Calculated properties

An O atom (bonded to 1 In, 1 Ga and 2 Zn; 3.37 Å from the defect) at an O vacancy (charge +2; the missing O was bonded to 1 In, 1 Ga and 1 Zn; nearest metals In at 2.1 Å, Zn at 2.2 Å, Ga at 2.4 Å, Zn at 2.9 Å and Zn at 3.0 Å) in amorphous form of InGaZnO4 was studied in r2SCAN (remark: not checked against measurements; a learned potential made the glass; without the cell's charged background, about 0.2 eV higher per unit of positive charge; with the core hole its sign may differ), where its initial-state O 1s binding-energy shift (relative to its element's mean in the defect-free film) equals 0.55 eV and its initial-state O 1s binding-energy shift (relative to the same atom without the defect) equals -0.02 eV.